{"compound": "Au5Zn", "space_group": "#155", "method": "PET-OMat-S (machine-learned potential)", "lowest optical phonon frequency at Γ (imaginary shown as negative) [cm⁻¹]": 34.29}
{"compound": "RuCoAl2", "space_group": "#225", "system": "-2.4% uniaxial strain along [111]", "method": "DFT-PBE", "lowest optical phonon frequency at Γ (imaginary shown as negative) [cm⁻¹]": 213.5}
{"compound": "CdZnSSe", "space_group": "P3m1", "system": "+1% biaxial strain in the (0001) plane", "method": "DFT-PBE", "lowest optical phonon frequency at Γ (imaginary shown as negative) [cm⁻¹]": 45.75}
{"compound": "diamond (carbon)", "system": "-1% uniaxial strain along [001]", "method": "DFT-PBE", "lowest optical phonon frequency at Γ (imaginary shown as negative) [cm⁻¹]": 1302}
{"compound": "Hf2CSn MAX phase", "method": "DFT-PBE", "lowest optical phonon frequency at Γ (imaginary shown as negative) [cm⁻¹]": 51.00}
{"compound": "TiTaMoAl", "space_group": "#216", "method": "EAM (force field)", "lowest optical phonon frequency at Γ (imaginary shown as negative) [cm⁻¹]": 135.4}
{"compound": "AlB5Sb6", "space_group": "#38", "method": "PET-MAD-S 1.6+D3(BJ) (machine-learned potential)", "lowest optical phonon frequency at Γ (imaginary shown as negative) [cm⁻¹]": -157.3}
{"compound": "calcium tellurate", "space_group": "#63", "method": "DFT (r2SCAN)", "lowest optical phonon frequency at Γ (imaginary shown as negative) [cm⁻¹]": 35.99}
{"compound": "KPbAs", "space_group": "#194", "method": "MACE-MPA-0 (machine-learned potential)", "lowest optical phonon frequency at Γ (imaginary shown as negative) [cm⁻¹]": -51.14}
{"compound": "cobalt(II) selenide", "space_group": "#194", "system": "-1.2% uniaxial strain along [0001]", "method": "DFT-PBEsol", "lowest optical phonon frequency at Γ (imaginary shown as negative) [cm⁻¹]": 84.82}
{"compound": "cadmium metaarsenate", "space_group": "#162", "method": "DFT-PBEsol", "lowest optical phonon frequency at Γ (imaginary shown as negative) [cm⁻¹]": 133.4, "one-third of the trace of the high-frequency dielectric tensor": 4.181, "isotropically averaged refractive index n(λ → ∞)": 2.045, "double refraction (n_e − n_o)": -0.162}
{"compound": "germanium telluride", "system": "isolated sheet, -0.5% biaxial strain in its plane", "method": "SevenNet-0 (machine-learned potential)", "lowest optical phonon frequency at Γ (imaginary shown as negative) [cm⁻¹]": 51.55}
{"compound": "Ba3HfTi2O9", "space_group": "#65", "method": "MACE-MPA-0+D3(BJ) (machine-learned potential)", "lowest optical phonon frequency at Γ (imaginary shown as negative) [cm⁻¹]": -259.2}
{"compound": "ZnPbCl6", "system": "sheet", "method": "DFT-PBEsol", "lowest optical phonon frequency at Γ (imaginary shown as negative) [cm⁻¹]": 53.78}
{"compound": "Mn2Pt3Ni3", "space_group": "Pmmm", "method": "MACE-MPA-0 (machine-learned potential)", "lowest optical phonon frequency at Γ (imaginary shown as negative) [cm⁻¹]": 96.48}
{"compound": "ordered Cd0.5Zn0.5Mn2O4", "space_group": "#22", "method": "MACE-MPA-0 (machine-learned potential)", "remark": "doubtful", "lowest optical phonon frequency at Γ (imaginary shown as negative) [cm⁻¹]": 106.3}
{"compound": "tetragonal cesium superoxide", "system": "at 6 GPa", "method": "DFT (r2SCAN)", "lowest optical phonon frequency at Γ (imaginary shown as negative) [cm⁻¹]": 197.6}
{"compound": "ordered Si0.5Ge0.5", "space_group": "#166", "system": "+2% uniaxial strain along [11-20], other dimensions held", "method": "DFT-PBE", "lowest optical phonon frequency at Γ (imaginary shown as negative) [cm⁻¹]": 76.58}
{"compound": "MgZnO2", "space_group": "Pmc21", "method": "DFT-PBE", "lowest optical phonon frequency at Γ (imaginary shown as negative) [cm⁻¹]": 101.4, "one-third of the trace of the high-frequency dielectric tensor": 3.688}
{"compound": "KAg2AuO2", "space_group": "Imm2", "method": "MACE-MPA-0 (machine-learned potential)", "remark": "doubtful: it relaxed to a cell whose proportions differ from the given one's by over 8%", "lowest optical phonon frequency at Γ (imaginary shown as negative) [cm⁻¹]": -76.82}
{"compound": "MnFeNi6", "space_group": "#123", "method": "PET-OMat-S (machine-learned potential)", "lowest optical phonon frequency at Γ (imaginary shown as negative) [cm⁻¹]": 156.3}
{"compound": "WVN2", "space_group": "Pmm2", "method": "SevenNet-l3i5 (machine-learned potential)", "lowest optical phonon frequency at Γ (imaginary shown as negative) [cm⁻¹]": 128.9}
{"compound": "Sb2SeTe2", "system": "isolated sheet, +0.5% uniaxial strain along a shortest lattice vector", "method": "MACE-MPA-0 (machine-learned potential)", "lowest optical phonon frequency at Γ (imaginary shown as negative) [cm⁻¹]": 49.37}
{"compound": "Fe4RhCo3", "space_group": "#123", "method": "MACE-MPA-0 (machine-learned potential)", "lowest optical phonon frequency at Γ (imaginary shown as negative) [cm⁻¹]": 142.8}